Calculated properties

Si(001)-(2×1):Cl surface, apart from the reacting sites, reaction Si2H6(g) → SiH3* + SiH3* (dissociative adsorption) at the two atoms of one dimer (bare Si and bare Si), 2.36 nm² cell by HSE06-D3(BJ)//r2SCAN+rVV10 (remark: not checked against measurements) => adsorption energy before reaction (negative if bound) -0.84 eV, reaction energy relative to the separated reactants -2.88 eV
hydroxylated α-cristobalite SiO2(101) with 4.9 single silanols per nm², reaction O-Si(nPr)Cl2* + H2O → O-SiCl2(OH)* + C3H8 (co-reactant's ligand exchange; following O-H* + Si(nPr)Cl3 → O-Si(nPr)Cl2* + HCl; the grafted Si is bonded to one O of the surface), 1.63 nm² cell by ωB97M-V//r2SCAN+rVV10 (remark: not checked against measurements) => adsorption energy before reaction (negative if bound) -0.67 eV, reaction energy ΔE, separated reactants → separated products -0.91 eV, reaction energy at the most stable site found, from separated reactants to separated products -1.10 eV, reaction energy ΔE, separated reactants → adsorbed products (before desorption) -1.18 eV, product desorption energy 0.28 eV